Relaxed structures from a DFT study of these cases:
- bis(ethylcyclopentadienyl)ruthenium adsorbed on a full inhibitor layer of 1,3-diisopropylimidazol-2-ylidene (bound by IiPr → C9H15N2* + ½ H2; 1.9 per nm²) on bare Ru(0001)
- the reaction Ru(EtCp)2 → C14H17Ru* + H* (by C-H scission; Ru(EtCp)2 = bis(ethylcyclopentadienyl)ruthenium) at a full inhibitor layer of 1,3-diisopropylimidazol-2-ylidene (bound by IiPr → C9H15N2* + ½ H2; 1.9 per nm²) on bare Ru(0001)
- the reaction [C9H15N2]* + Ru(EtCp)2 → EtCp* + [C9H15N2]Ru(EtCp)* (Ru(EtCp)2 = bis(ethylcyclopentadienyl)ruthenium) at a full inhibitor layer of 1,3-diisopropylimidazol-2-ylidene (bound by IiPr → C9H15N2* + ½ H2; 1.9 per nm²) on bare Ru(0001)
- bis(ethylcyclopentadienyl)ruthenium adsorbed on a full inhibitor layer of 1,3-diisopropylimidazol-2-ylidene (bound by IiPr → C9H15N2* + ½ H2; 1.9 per nm²), less one molecule per cell, on bare Ru(0001)
- the reaction Ru(EtCp)2 → C14H17Ru* + H* (by C-H scission; Ru(EtCp)2 = bis(ethylcyclopentadienyl)ruthenium) at a full inhibitor layer of 1,3-diisopropylimidazol-2-ylidene (bound by IiPr → C9H15N2* + ½ H2; 1.9 per nm²), less one molecule per cell, on bare Ru(0001)

They can include metastable forms and reference structures, such as a clean host or a free molecule. Learned potentials proposed many of the starting structures, and made any amorphous part.

A slab (C41H63N6Ru101), relaxed in r2SCAN+rVV10 with the first 50 atoms held:
211
Lattice="13.485 0 0 -6.7425 11.6784 0 0 0 30" pbc="T T F"
Ru 0 1.557 6
Ru 2.697 1.557 6
Ru 5.394 1.557 6
Ru 8.091 1.557 6
Ru 10.788 1.557 6
Ru -1.349 3.893 6
Ru 1.348 3.893 6
Ru 4.045 3.893 6
Ru 6.742 3.893 6
Ru 9.439 3.893 6
Ru -2.697 6.229 6
Ru 0 6.229 6
Ru 2.697 6.229 6
Ru 5.394 6.229 6
Ru 8.091 6.229 6
Ru -4.046 8.564 6
Ru -1.349 8.564 6
Ru 1.348 8.564 6
Ru 4.045 8.564 6
Ru 6.742 8.564 6
Ru -5.394 10.9 6
Ru -2.697 10.9 6
Ru 0 10.9 6
Ru 2.697 10.9 6
Ru 5.394 10.9 6
Ru 1.348 0.779 8.126
Ru 4.045 0.779 8.126
Ru 6.742 0.779 8.126
Ru 9.439 0.779 8.126
Ru 12.136 0.779 8.126
Ru 0 3.114 8.126
Ru 2.697 3.114 8.126
Ru 5.394 3.114 8.126
Ru 8.091 3.114 8.126
Ru 10.788 3.114 8.126
Ru -1.349 5.45 8.126
Ru 1.348 5.45 8.126
Ru 4.045 5.45 8.126
Ru 6.742 5.45 8.126
Ru 9.439 5.45 8.126
Ru -2.697 7.786 8.126
Ru 0 7.786 8.126
Ru 2.697 7.786 8.126
Ru 5.394 7.786 8.126
Ru 8.091 7.786 8.126
Ru -4.046 10.121 8.126
Ru -1.349 10.121 8.126
Ru 1.348 10.121 8.126
Ru 4.045 10.121 8.126
Ru 6.742 10.121 8.126
Ru 8.072 1.565 10.24
Ru 10.792 1.563 10.24
Ru 1.352 3.887 10.246
Ru 2.696 6.233 10.249
Ru 8.095 6.217 10.236
Ru -4.039 8.563 10.24
Ru -1.358 8.562 10.232
Ru 1.343 8.555 10.242
Ru 4.047 8.569 10.229
Ru 6.735 8.57 10.249
Ru -5.411 10.905 10.244
Ru 2.71 10.901 10.243
Ru 5.393 10.891 10.228
Ru 0.007 1.561 10.261
Ru 2.698 1.566 10.261
Ru 5.393 1.55 10.259
Ru -1.356 3.889 10.261
Ru 4.038 3.897 10.261
Ru 6.745 3.886 10.252
Ru 9.43 3.89 10.264
Ru -2.692 6.235 10.254
Ru 0.002 6.23 10.252
Ru 5.39 6.222 10.253
Ru -2.69 10.899 10.25
Ru -0.015 10.904 10.257
Ru 4.088 0.795 12.308
Ru 9.47 0.77 12.29
Ru 12.135 0.804 12.269
Ru -0.019 3.106 12.287
Ru 2.713 3.092 12.303
Ru 5.364 3.121 12.287
Ru 10.827 3.126 12.305
Ru -1.361 5.43 12.292
Ru 9.439 5.443 12.288
Ru 6.757 5.456 12.282
Ru 8.073 7.734 12.261
Ru 2.695 7.792 12.33
Ru 5.429 7.806 12.273
Ru -4.017 10.107 12.315
Ru -1.335 10.141 12.292
Ru 1.345 10.093 12.258
Ru 6.709 0.746 12.418
Ru 1.345 0.832 12.353
Ru 8.068 3.16 12.387
Ru 1.321 5.412 12.36
Ru 4.116 5.433 12.376
Ru -2.742 7.779 12.359
Ru -0.017 7.803 12.353
Ru 4.029 10.12 12.353
Ru 6.718 10.091 12.387
C 7.96 1.341 13.923
C 2.71 6.497 13.896
C -5.535 10.628 13.904
N 9.156 0.667 14.403
N -4.377 9.948 14.448
H 1.478 10.53 14.438
N 1.243 0.274 14.511
N 1.588 5.817 14.524
N 3.899 5.94 14.531
H 4.921 7.746 14.497
C -3.209 7.759 14.46
C 0.261 7.921 14.488
H 8.137 8.131 14.458
C 3.637 10.215 14.464
H 12.692 0.525 14.575
N 7.986 2.636 14.593
H -1.184 5.464 14.552
H 1.117 8.577 14.665
H 6.644 5.943 14.79
H -3.345 6.721 14.791
H 3.543 9.195 14.822
H 5.464 1.403 14.903
H 0.253 2.725 14.906
H 6.24 3.754 14.923
H -0.6 8.412 14.948
C -4.422 8.531 14.925
C 2.393 10.948 14.905
H -2.331 8.141 14.991
H 4.508 10.647 14.965
C 9.943 1.614 15.085
C 2.484 0.39 15.191
C 9.275 2.769 15.179
C 0.528 6.629 15.229
C 4.768 6.938 15.235
C -3.609 10.897 15.158
C 0.026 0.634 15.307
C 2.138 4.785 15.325
C 3.469 4.855 15.331
H 10.943 1.371 15.396
C 6.81 3.012 15.492
C -0.692 5.771 15.49
H -2.627 10.642 15.528
H 2.82 1.345 15.561
H 9.62 3.712 15.566
C 6.094 6.361 15.642
C 5.911 1.826 15.804
C 0.096 2.067 15.768
H 1.501 4.077 15.818
H 4.181 4.207 15.817
H -0.453 4.861 16.044
H -1.42 6.34 16.068
H 6.701 7.158 16.072
H 6.413 10.329 16.081
H 0.975 6.86 16.214
H 3.021 7.784 16.212
H 6.468 1.041 16.319
H -0.84 2.353 16.252
H 5.959 5.602 16.409
C -4.598 8.491 16.442
C 2.177 10.913 16.419
H 0.897 2.203 16.501
H 5.114 2.165 16.475
C 4.043 7.486 16.456
C 6.556 11.343 16.458
H 7.902 4.512 16.665
H 1.877 9.907 16.721
H 1.397 11.607 16.74
C 7.316 3.603 16.802
H 8.851 7.45 16.769
H 4.57 8.362 16.841
H 7.974 8.991 16.77
H -3.748 8.96 16.942
H 3.101 11.165 16.946
H 5.664 11.628 17.022
H -6.076 11.356 17.142
H 4.003 6.733 17.246
H 7.92 2.872 17.344
H -0.698 10.762 17.305
H 6.456 3.85 17.429
H -0.841 8.081 17.358
H 3.05 0.772 17.768
C -1.332 8.75 18.049
C -1.26 10.177 18.017
H 2.028 5.673 18.441
H 2.383 8.112 18.409
C 3.112 0.959 18.841
H 0.485 6.473 18.771
H 5.269 1.057 18.974
H 2.976 2.028 19.019
C -2.179 8.379 19.14
C -2.05 10.701 19.093
C 1.491 6.299 19.157
H 2.28 0.43 19.312
C 4.45 0.467 19.396
H -2.444 7.372 19.424
C 2.219 7.621 19.371
H 2.204 10.557 19.463
H 3.217 7.422 19.782
C -2.625 9.579 19.776
Ru -0.459 9.459 19.91
H 1.4 5.737 20.089
C 1.623 10.014 20.194
C 1.51 8.587 20.264
H 4.478 0.622 20.478
H -3.28 9.636 20.634
C 0.84 10.587 21.242
C 0.651 8.286 21.37
H 0.724 11.64 21.449
H 0.359 7.299 21.693
C 0.236 9.516 21.97
H -0.415 9.616 22.825

A slab (C41H63N6Ru101), relaxed in r2SCAN+rVV10 with the first 50 atoms held:
211
Lattice="13.485 0 0 -6.7425 11.6784 0 0 0 30" pbc="T T F"
Ru 0 1.557 6
Ru 2.697 1.557 6
Ru 5.394 1.557 6
Ru 8.091 1.557 6
Ru 10.788 1.557 6
Ru -1.349 3.893 6
Ru 1.348 3.893 6
Ru 4.045 3.893 6
Ru 6.742 3.893 6
Ru 9.439 3.893 6
Ru -2.697 6.229 6
Ru 0 6.229 6
Ru 2.697 6.229 6
Ru 5.394 6.229 6
Ru 8.091 6.229 6
Ru -4.046 8.564 6
Ru -1.349 8.564 6
Ru 1.348 8.564 6
Ru 4.045 8.564 6
Ru 6.742 8.564 6
Ru -5.394 10.9 6
Ru -2.697 10.9 6
Ru 0 10.9 6
Ru 2.697 10.9 6
Ru 5.394 10.9 6
Ru 1.348 0.779 8.126
Ru 4.045 0.779 8.126
Ru 6.742 0.779 8.126
Ru 9.439 0.779 8.126
Ru 12.136 0.779 8.126
Ru 0 3.114 8.126
Ru 2.697 3.114 8.126
Ru 5.394 3.114 8.126
Ru 8.091 3.114 8.126
Ru 10.788 3.114 8.126
Ru -1.349 5.45 8.126
Ru 1.348 5.45 8.126
Ru 4.045 5.45 8.126
Ru 6.742 5.45 8.126
Ru 9.439 5.45 8.126
Ru -2.697 7.786 8.126
Ru 0 7.786 8.126
Ru 2.697 7.786 8.126
Ru 5.394 7.786 8.126
Ru 8.091 7.786 8.126
Ru -4.046 10.121 8.126
Ru -1.349 10.121 8.126
Ru 1.348 10.121 8.126
Ru 4.045 10.121 8.126
Ru 6.742 10.121 8.126
Ru 8.067 1.57 10.213
Ru 10.815 1.566 10.221
Ru 6.73 3.894 10.237
Ru 9.455 3.888 10.245
Ru -2.683 6.216 10.245
Ru 8.089 6.227 10.241
Ru -4.06 8.573 10.237
Ru -1.348 8.574 10.242
Ru 1.34 8.55 10.243
Ru 4.047 8.563 10.227
Ru 6.736 8.568 10.236
Ru -5.402 10.895 10.244
Ru 2.702 10.878 10.228
Ru 5.401 10.888 10.243
Ru 5.399 1.544 10.277
Ru 0.008 1.566 10.262
Ru 2.709 1.566 10.261
Ru -1.365 3.879 10.264
Ru 1.351 3.891 10.262
Ru 4.032 3.9 10.27
Ru 0.002 6.223 10.255
Ru 2.7 6.235 10.253
Ru 5.389 6.228 10.254
Ru -2.687 10.907 10.263
Ru -0.012 10.912 10.261
Ru 9.462 0.737 12.207
Ru 1.361 0.836 12.343
Ru 4.097 0.797 12.323
Ru 12.154 0.788 12.275
Ru -0.006 3.104 12.294
Ru 2.696 3.103 12.307
Ru 5.369 3.13 12.297
Ru 8.061 3.174 12.295
Ru -1.357 5.415 12.297
Ru 9.441 5.429 12.266
Ru 6.728 5.461 12.272
Ru 8.133 7.709 12.323
Ru -2.715 7.785 12.278
Ru -0.039 7.814 12.333
Ru 2.678 7.811 12.34
Ru 5.446 7.808 12.277
Ru -3.995 10.104 12.342
Ru 1.348 10.093 12.267
Ru 4.054 10.117 12.341
Ru -1.316 10.158 12.296
Ru 1.313 5.429 12.393
Ru 4.104 5.445 12.382
Ru 6.74 10.088 12.39
Ru 6.753 0.769 12.47
Ru 10.791 3.042 12.562
C 8.152 1.481 13.937
C 2.555 6.556 13.926
C -5.474 10.655 13.873
C -4.177 7.474 14.132
H -3.034 7.57 14.177
N 9.416 0.849 14.267
C 10.438 1.87 14.429
N 8.333 2.871 14.363
C 9.77 3.143 14.437
N 1.331 0.302 14.49
H -1.446 5.663 14.472
H 4.798 7.737 14.547
C 0.019 8 14.475
N -4.376 9.92 14.489
C 3.858 10.35 14.463
H 5.58 3.526 14.622
N 1.412 5.918 14.561
N 3.73 5.963 14.566
H 9.151 6.496 14.617
H 12.792 0.457 14.678
H 0.782 8.748 14.718
H 1.763 10.756 14.66
H 6.451 5.969 14.823
H -0.936 8.395 14.845
H 3.655 9.35 14.839
H 0.211 2.71 14.948
H 4.803 10.663 14.911
C 2.721 11.214 14.957
H 11.256 1.616 15.085
H 10.048 3.957 15.097
H 7.736 8.525 15.133
C -4.657 8.569 15.077
C 2.586 0.384 15.158
C 0.313 6.718 15.22
C -3.572 10.858 15.18
H 6 1.934 15.274
C 4.603 6.947 15.292
C 0.153 0.608 15.359
C 6.102 3.007 15.441
H 7.655 4.492 15.406
C 1.926 4.899 15.395
C 3.256 4.919 15.397
C -0.919 5.858 15.426
H 2.966 1.33 15.505
C 7.557 3.409 15.513
H -2.604 10.584 15.568
C 5.915 6.333 15.708
C 0.191 2.043 15.819
H 1.264 4.241 15.922
H 3.935 4.271 15.92
H -0.708 4.891 15.883
H -1.622 6.396 16.068
H 0.72 6.948 16.22
H 6.529 7.096 16.19
H 2.879 7.904 16.207
H 6.733 10.28 16.165
H 1.069 2.227 16.444
H -0.692 2.271 16.421
H 5.617 3.265 16.385
H 5.775 5.519 16.422
H -2.979 8.426 16.445
C 3.87 7.54 16.488
C -4.071 8.437 16.474
C 6.795 11.31 16.524
C 2.72 11.381 16.473
H 8.517 0.092 16.85
H 10.272 0.361 16.803
C 8.141 3 16.867
H 9.222 3.138 16.921
H 9.081 7.488 16.9
H 4.443 8.383 16.883
H 2.878 10.403 16.931
H 6.327 0.413 16.964
H -0.573 9.411 17.031
H 7.915 1.961 17.103
H -4.385 9.246 17.138
H 5.892 11.519 17.101
H 3.606 2.315 17.227
H -5.828 11.404 17.189
H 3.755 6.8 17.284
H 7.684 3.621 17.642
C -1.073 10.089 17.71
C -0.982 11.514 17.68
C 3.475 2.38 18.309
H 2.504 8.891 18.471
H 2.578 1.812 18.566
H 3.304 3.428 18.568
C 4.938 0.372 18.723
H 1.721 6.559 18.732
H 5.592 2.389 18.753
H 0.329 7.654 18.76
C -1.965 9.733 18.769
C 4.701 1.817 19.029
H -2.257 8.731 19.045
H 2.555 11.472 19.194
C 1.235 7.36 19.294
C -2.42 10.939 19.386
C 2.169 8.554 19.454
Ru -0.262 10.783 19.607
C 1.868 11.101 19.94
H 3.073 8.239 19.99
H 4.577 1.937 20.109
C 1.563 9.72 20.17
H -3.108 11.007 20.216
H 0.936 6.952 20.261
C 7.873 0.216 20.87
H 7.901 1.292 20.953
C 0.628 9.673 21.254
H 0.198 8.779 21.679
C 0.361 11.009 21.683
H -0.298 11.296 22.488

A slab (C27H45N6Ru100), relaxed in r2SCAN+rVV10 with the first 50 atoms held:
178
Lattice="13.485 0 0 -6.7425 11.6784 0 0 0 25" pbc="T T F"
Ru 0 1.557 6
Ru 2.697 1.557 6
Ru 5.394 1.557 6
Ru 8.091 1.557 6
Ru 10.788 1.557 6
Ru -1.349 3.893 6
Ru 1.348 3.893 6
Ru 4.045 3.893 6
Ru 6.742 3.893 6
Ru 9.439 3.893 6
Ru -2.697 6.229 6
Ru 0 6.229 6
Ru 2.697 6.229 6
Ru 5.394 6.229 6
Ru 8.091 6.229 6
Ru -4.046 8.564 6
Ru -1.349 8.564 6
Ru 1.348 8.564 6
Ru 4.045 8.564 6
Ru 6.742 8.564 6
Ru -5.394 10.9 6
Ru -2.697 10.9 6
Ru 0 10.9 6
Ru 2.697 10.9 6
Ru 5.394 10.9 6
Ru 1.348 0.779 8.126
Ru 4.045 0.779 8.126
Ru 6.742 0.779 8.126
Ru 9.439 0.779 8.126
Ru 12.136 0.779 8.126
Ru 0 3.114 8.126
Ru 2.697 3.114 8.126
Ru 5.394 3.114 8.126
Ru 8.091 3.114 8.126
Ru 10.788 3.114 8.126
Ru -1.349 5.45 8.126
Ru 1.348 5.45 8.126
Ru 4.045 5.45 8.126
Ru 6.742 5.45 8.126
Ru 9.439 5.45 8.126
Ru -2.697 7.786 8.126
Ru 0 7.786 8.126
Ru 2.697 7.786 8.126
Ru 5.394 7.786 8.126
Ru 8.091 7.786 8.126
Ru -4.046 10.121 8.126
Ru -1.349 10.121 8.126
Ru 1.348 10.121 8.126
Ru 4.045 10.121 8.126
Ru 6.742 10.121 8.126
Ru 8.067 1.57 10.211
Ru 10.815 1.566 10.222
Ru 6.73 3.895 10.238
Ru 9.455 3.889 10.245
Ru -2.685 6.216 10.245
Ru 8.089 6.228 10.243
Ru 1.34 8.55 10.243
Ru -4.061 8.573 10.238
Ru -1.349 8.574 10.242
Ru 4.048 8.563 10.229
Ru 6.737 8.568 10.239
Ru -5.403 10.895 10.245
Ru 2.704 10.878 10.228
Ru 5.403 10.887 10.246
Ru 5.399 1.545 10.275
Ru 0.007 1.566 10.262
Ru 2.709 1.567 10.261
Ru -1.366 3.877 10.264
Ru 1.35 3.891 10.261
Ru 4.032 3.9 10.27
Ru 0.002 6.223 10.254
Ru 2.701 6.236 10.252
Ru 5.39 6.229 10.255
Ru -2.685 10.908 10.26
Ru -0.012 10.911 10.26
Ru 9.46 0.736 12.206
Ru 1.358 0.839 12.343
Ru 4.096 0.8 12.321
Ru 12.153 0.789 12.276
Ru -0.008 3.104 12.294
Ru 2.695 3.106 12.305
Ru 5.368 3.131 12.296
Ru 8.059 3.175 12.295
Ru -1.36 5.416 12.297
Ru 9.442 5.425 12.266
Ru 6.73 5.462 12.273
Ru 8.136 7.714 12.334
Ru -2.716 7.787 12.279
Ru -0.04 7.813 12.332
Ru 2.679 7.811 12.34
Ru 5.447 7.81 12.28
Ru -3.99 10.109 12.338
Ru 1.349 10.092 12.265
Ru 4.056 10.116 12.345
Ru -1.314 10.157 12.293
Ru 1.312 5.43 12.387
Ru 4.105 5.445 12.38
Ru 6.747 10.089 12.399
Ru 6.749 0.767 12.462
Ru 10.785 3.038 12.569
C 8.137 1.471 13.927
C 2.554 6.553 13.922
C -5.459 10.673 13.877
C -4.177 7.508 14.148
H -3.029 7.559 14.169
N 9.394 0.834 14.265
C 10.419 1.85 14.434
N 8.317 2.858 14.363
C 9.755 3.126 14.442
N 1.325 0.323 14.493
H -1.456 5.666 14.459
N 1.41 5.911 14.549
C 0.024 7.995 14.474
N -4.34 9.961 14.488
C 3.849 10.35 14.471
H 5.556 3.436 14.623
N 3.727 5.956 14.562
H 9.128 6.536 14.638
H 4.792 7.731 14.555
H 1.745 10.728 14.6
H 12.785 0.459 14.669
H 0.797 8.731 14.715
H 6.436 5.95 14.817
H -0.921 8.399 14.855
H 3.668 9.348 14.852
H 4.782 10.69 14.924
C 2.687 11.191 14.941
H 0.181 2.717 14.956
C 2.586 0.436 15.146
H 11.234 1.59 15.091
H 10.033 3.937 15.106
C -4.594 8.616 15.104
C 0.311 6.708 15.212
H 7.805 8.574 15.225
C -3.546 10.923 15.159
H 6.01 1.874 15.329
C 4.598 6.937 15.296
C 0.14 0.613 15.357
H 7.62 4.466 15.415
C 1.921 4.884 15.374
C 3.251 4.903 15.381
C -0.923 5.848 15.411
H 2.951 1.392 15.486
C 6.089 2.955 15.457
C 7.537 3.381 15.519
H -2.555 10.676 15.506
C 5.909 6.319 15.705
C 0.16 2.046 15.824
H 1.256 4.222 15.891
H 3.929 4.249 15.897
H -0.713 4.875 15.857
H -1.621 6.381 16.062
H 6.729 10.281 16.149
H 0.717 6.932 16.214
H 6.533 7.081 16.177
H 2.876 7.9 16.206
H -0.733 2.263 16.417
H 5.6 3.235 16.393
H 5.772 5.508 16.422
H -2.843 8.512 16.391
H 1.027 2.236 16.461
C 3.86 7.523 16.494
C -3.932 8.498 16.472
C 2.607 11.336 16.458
C 6.782 11.309 16.515
H 8.379 0.045 16.771
H 10.133 0.318 16.84
C 8.127 2.97 16.868
H 9.208 3.098 16.919
H -4.221 7.541 16.911
H 4.437 8.355 16.903
H 2.742 10.354 16.915
H 7.89 1.932 17.096
H 5.873 11.508 17.087
H -4.243 9.295 17.152
H -5.847 11.406 17.187
H 3.73 6.774 17.279
H 7.678 3.592 17.646

A slab (C27H45N6Ru100), relaxed in r2SCAN+rVV10 with the first 50 atoms held:
178
Lattice="13.485 0 0 -6.7425 11.6784 0 0 0 25" pbc="T T F"
Ru 0 1.557 6
Ru 2.697 1.557 6
Ru 5.394 1.557 6
Ru 8.091 1.557 6
Ru 10.788 1.557 6
Ru -1.349 3.893 6
Ru 1.348 3.893 6
Ru 4.045 3.893 6
Ru 6.742 3.893 6
Ru 9.439 3.893 6
Ru -2.697 6.229 6
Ru 0 6.229 6
Ru 2.697 6.229 6
Ru 5.394 6.229 6
Ru 8.091 6.229 6
Ru -4.046 8.564 6
Ru -1.349 8.564 6
Ru 1.348 8.564 6
Ru 4.045 8.564 6
Ru 6.742 8.564 6
Ru -5.394 10.9 6
Ru -2.697 10.9 6
Ru 0 10.9 6
Ru 2.697 10.9 6
Ru 5.394 10.9 6
Ru 1.348 0.779 8.126
Ru 4.045 0.779 8.126
Ru 6.742 0.779 8.126
Ru 9.439 0.779 8.126
Ru 12.136 0.779 8.126
Ru 0 3.114 8.126
Ru 2.697 3.114 8.126
Ru 5.394 3.114 8.126
Ru 8.091 3.114 8.126
Ru 10.788 3.114 8.126
Ru -1.349 5.45 8.126
Ru 1.348 5.45 8.126
Ru 4.045 5.45 8.126
Ru 6.742 5.45 8.126
Ru 9.439 5.45 8.126
Ru -2.697 7.786 8.126
Ru 0 7.786 8.126
Ru 2.697 7.786 8.126
Ru 5.394 7.786 8.126
Ru 8.091 7.786 8.126
Ru -4.046 10.121 8.126
Ru -1.349 10.121 8.126
Ru 1.348 10.121 8.126
Ru 4.045 10.121 8.126
Ru 6.742 10.121 8.126
Ru 8.067 1.57 10.211
Ru 10.815 1.566 10.223
Ru 6.73 3.895 10.237
Ru 9.455 3.888 10.245
Ru -2.684 6.216 10.245
Ru 8.089 6.229 10.243
Ru 1.34 8.55 10.242
Ru -4.061 8.573 10.238
Ru -1.349 8.573 10.241
Ru 4.049 8.563 10.228
Ru 6.737 8.569 10.24
Ru -5.403 10.894 10.245
Ru 2.703 10.878 10.228
Ru 5.404 10.887 10.245
Ru 5.399 1.545 10.274
Ru 0.007 1.566 10.261
Ru 2.709 1.567 10.261
Ru -1.366 3.878 10.265
Ru 1.349 3.891 10.26
Ru 4.031 3.9 10.27
Ru 0.002 6.223 10.254
Ru 2.701 6.235 10.252
Ru 5.391 6.229 10.256
Ru -2.685 10.908 10.26
Ru -0.011 10.911 10.259
Ru 9.461 0.737 12.207
Ru 1.357 0.839 12.343
Ru 4.096 0.799 12.32
Ru 12.155 0.788 12.275
Ru -0.007 3.102 12.294
Ru 2.694 3.104 12.305
Ru 5.37 3.13 12.296
Ru 8.059 3.173 12.293
Ru -1.359 5.415 12.298
Ru 9.442 5.425 12.266
Ru 6.729 5.463 12.273
Ru 8.138 7.713 12.335
Ru -2.714 7.786 12.277
Ru -0.039 7.813 12.331
Ru 2.68 7.81 12.338
Ru 5.447 7.81 12.28
Ru -3.991 10.109 12.338
Ru 1.349 10.092 12.265
Ru 4.056 10.115 12.344
Ru -1.313 10.156 12.292
Ru 1.313 5.43 12.386
Ru 4.105 5.446 12.38
Ru 6.746 10.089 12.4
Ru 6.747 0.764 12.465
Ru 10.784 3.038 12.572
C 8.137 1.466 13.928
C 2.557 6.551 13.92
C -5.46 10.67 13.877
C -4.174 7.506 14.148
H -3.027 7.557 14.169
N 9.395 0.832 14.269
C 10.418 1.85 14.437
N 8.313 2.853 14.362
C 9.75 3.125 14.445
N 1.323 0.319 14.496
H -1.466 5.69 14.455
N 1.411 5.911 14.545
C 0.034 7.999 14.472
N -4.337 9.959 14.483
C 3.842 10.339 14.471
H 5.553 3.459 14.615
N 3.728 5.954 14.563
H 9.131 6.536 14.641
H 4.792 7.729 14.557
H 1.741 10.729 14.605
H 12.783 0.452 14.671
H 0.814 8.73 14.71
H 6.437 5.948 14.819
H 3.65 9.337 14.845
H 0.175 2.713 14.947
H -0.907 8.411 14.857
H 4.778 10.668 14.927
C 2.687 11.188 14.944
C 2.583 0.434 15.147
H 11.232 1.593 15.097
H 10.024 3.935 15.112
C -4.59 8.616 15.104
C -3.541 10.924 15.149
C 0.315 6.71 15.208
H 7.809 8.575 15.227
H 5.993 1.884 15.305
C 4.598 6.935 15.298
C 0.138 0.612 15.357
C 6.08 2.963 15.444
H 7.626 4.459 15.423
C 1.919 4.883 15.371
C 3.249 4.903 15.383
C -0.924 5.857 15.405
H 2.948 1.39 15.488
C 7.531 3.375 15.518
H -2.543 10.683 15.481
C 5.91 6.318 15.706
C 0.157 2.047 15.818
H -0.719 4.877 15.839
H 1.253 4.221 15.887
H 3.925 4.25 15.903
H -1.613 6.388 16.065
H 0.72 6.931 16.211
H 6.533 7.081 16.178
H 2.874 7.893 16.21
H 6.736 10.283 16.161
H 1.028 2.24 16.449
H -0.732 2.266 16.414
H 5.592 3.236 16.383
H 5.774 5.507 16.425
H -2.834 8.524 16.386
C 3.86 7.521 16.496
C -3.923 8.502 16.47
C 2.613 11.329 16.461
C 6.782 11.313 16.521
H 8.4 0.071 16.778
H 10.164 0.281 16.844
C 8.106 2.946 16.868
H 9.193 3.012 16.912
H -4.202 7.541 16.909
H 4.435 8.357 16.901
H 2.714 10.341 16.912
H 7.814 1.925 17.108
H 5.87 11.511 17.088
H -4.238 9.295 17.151
H -5.851 11.419 17.196
H 3.736 6.774 17.283
H 7.696 3.598 17.642
